DFT results

Compound	System	Theory	Remark	Result
bare noncrystalline HfO₂	reaction Mo(PhEt)2 → Mo(PhEt)* + PhEt (Mo(PhEt)2 = bis(ethylbenzene)molybdenum), supercell area 1.19 nm², p_gas = 10 Pa	transition-state theory on rev-vdW-DF2//r²SCAN+rVV10	this method missed its lab check on sticking probabilities; a higher saddle may lie on the way; a lower path may exist; an unconfirmed saddle; an upper limit; crowded by its periodic images; one patch of a glass that a learned potential made	log10(r_net / s⁻¹) per site at 150 °C, competing reactions neglected -7.9; log10(r_net / s⁻¹) per site at 250 °C, competing reactions neglected -6.7; log10(r_net / s⁻¹) per site at 350 °C, competing reactions neglected -6.0; log10(r_net / s⁻¹) per site at 450 °C, competing reactions neglected -5.5
clean (110) facet of W	bis(acetylacetonato)dioxomolybdenum adsorbed on a full inhibitor layer of (dimethylamino)trimethylsilane (bound by SiMe3(NMe2) → SiC5H14N* + ½ H2; 2.0 per nm²), less one molecule per cell,, 1.48 nm² surface unit cell	transition-state theory on optB88-vdW//r²SCAN+rVV10	not checked against measurements; with estimated vibrations	Arrhenius parameter Ea of molecular desorption at 250 °C 4.85 eV; log10 of the molecular desorption rate constant in s⁻¹ at 150 °C -34.9; log10 of the molecular desorption rate constant in s⁻¹ at 250 °C -23.8; log10 of the molecular desorption rate constant in s⁻¹ at 350 °C -16.3
amorphous SiO₂ with 4.1×10¹⁴ OH/cm²	reaction O-H* + MoO2Cl2 → O-MoO2Cl* + HCl at a full inhibitor layer of (dimethylamino)dimethyl(octyl)silane (bound by SiMe2(nOct)(NMe2) + H* → SiC10H23* + C2H7N; 2.8 per nm²), less one molecule per cell,, 1.45 nm² surface unit cell	r²SCAN+rVV10	one patch of a glass that a learned potential made; the reference layer relaxed to a lower form; the slab has a lower form	reacting H···Cl separation at the transition state 1.51 Å; reacting Mo···O separation at the transition state 1.97 Å; shortest of the 3 reacting O–H distances at the transition state 0.99 Å; reacting oxygen–hydrogen distance at the transition state, longest of 3 1.62 Å; reacting Mo···Cl separation at the transition state 2.68 Å
bare Ru(10-10)	tetrakis(dimethylamido)hafnium adsorbed on a full inhibitor layer of (dimethylamino)trimethylsilane (bound by SiMe3(NMe2) → SiC5H14N* + ½ H2; 2.2 per nm²), less one molecule per cell,, 0.92 nm² cell	rev-vdW-DF2//r²SCAN+rVV10	not checked against measurements; crowded by its periodic images; its electronic state is in doubt; r2SCAN+rVV10's magnetism here may be an artefact	energy change on adsorption of the intact molecule (negative if bound) -1.11 eV
clean TiN(100)	reaction [C3H5O]* + Ru(EtCp)2 → EtCp* + [C3H5O]Ru(EtCp)* (Ru(EtCp)2 = bis(ethylcyclopentadienyl)ruthenium) at a full inhibitor layer of acetone (bound by acetone → C3H5O* + ½ H2; 3.4 per nm²), supercell area 1.78 nm², p_gas = 10 Pa	transition-state theory on optB88-vdW//r²SCAN+rVV10	not checked against measurements; from a constrained structure, not a true saddle; with estimated vibrations	kB T² d ln k/dT for the reaction from the adsorbed state at 250 °C 4.71 eV; decadic logarithm of the rate coefficient in s⁻¹ for reaction out of the adsorbed state at 250 °C -31.9; log10 of the reaction probability at 250 °C -42.7
clean (111) facet of Cu	reaction Ru(EtCp)2 → C14H17Ru* + H* (by C-H scission; Ru(EtCp)2 = bis(ethylcyclopentadienyl)ruthenium) at a full inhibitor layer of p-toluidine (bound by toluidine → C7H8N* + ½ H2; 4.0 per nm²), less one molecule per cell,, 1.48 nm² surface unit cell	r²SCAN+rVV10	not checked against measurements; the inhibitors move aside, over an unknown barrier	reaction energy before product desorption, relative to the separated reactants -0.38 eV
fluorine-functionalized amorphous Al₂O₃ at a coverage of 7.2 F/nm²	reaction [C6H7N]* + MoCl5 → [C6H7N]·MoCl5 at a full inhibitor layer of aniline (bound by aniline → aniline*; 0.9 per nm²), supercell area 1.11 nm², p_gas = 10 Pa	transition-state theory on optB88-vdW//r²SCAN+rVV10	not checked against measurements; one patch of a glass that a learned potential made; the slab has a lower form; with estimated vibrations	decadic logarithm of the rate coefficient in s⁻¹ for reaction out of the adsorbed state at 400 °C 3.7
Si(100)-(2×1), with one OH and one H on each dimer, and every OH on the same side of the row	reaction O-[C3H9Si]* + HfCl4 → O-HfCl3* + [C3H9Si]Cl at a full inhibitor layer of (dimethylamino)trimethylsilane (bound by SiMe3(NMe2) + H* → SiC3H9* + C2H7N; 3.4 per nm²), less one molecule per cell,, 1.18 nm² cell, gas at 10 Pa	transition-state theory on optB88-vdW//r²SCAN+rVV10	not checked against measurements; with estimated vibrations	decadic logarithm of the rate coefficient in s⁻¹ for reaction out of the adsorbed state at 250 °C -7.1
a-Si₃N₄ surface bearing 4.3 NH₂ groups and 4.3 NH groups per nm²	reaction N-H* + MoCp2H2 → N-MoH2(C5H5)* + CpH (MoCp2H2 = bis(cyclopentadienyl)dihydridomolybdenum) at a full inhibitor layer of acetic acid (bound by AcOH + NH2* → C2H3O2* + NH3; 4.3 per nm²), less one molecule per cell,, supercell area 1.16 nm², p_gas = 10 Pa	transition-state theory on rev-vdW-DF2//r²SCAN+rVV10	not checked against measurements; its edge-sharing tetrahedra may be unusually reactive; one patch of a glass that a learned potential made; the slab has a lower form; with estimated vibrations	log10(r_net / s⁻¹) per site at 150 °C, competing reactions neglected -33.5; log10(r_net / s⁻¹) per site at 250 °C, competing reactions neglected -27.4; log10(r_net / s⁻¹) per site at 350 °C, competing reactions neglected -23.3